Task: estimate the r2SCAN+rVV10 result for the etch step (*O)SiF3 + CH3F(g) → *OCH3 + SiF4(g) (CH3F breaking the last Si-O back bond; once the site has reacted with 2 HF) on amorphous SiO2 with 4.1 F per nm² (at the Si that starts bonded to F at 1.56, F at 1.57, F at 1.57 and O at 1.60 Å, whose 1.60 Å bond breaks, 1.45 nm² cell) (remark: one edge is a state of the slab's back; one patch of a glass that a learned potential made; one site of one small amorphous model; the surface is metastable, as it has a lower form).
Answer: vacuum-referenced highest occupied eigenvalue of the slab prior to the step -8.70 eV, slab LUMO energy vs. vacuum before the reaction step -2.14 eV and vacuum-referenced energy of the slab's highest occupied state after reaction and desorption of any volatile product -8.03 eV